Computed values

According to rev-vdW-DF2, Rh(100) with one top-layer Rh atom replaced by C (structural relaxation displaces carbon from the site) has a height of C above the clean surface's top atoms of 0.18 Å, a displacement of C from the lattice site of 2.05 Å, a distance from C to the nearest Rh of 1.93 Å, a Bader charge of C of -0.45 e and a largest displacement of a host atom of 0.19 Å.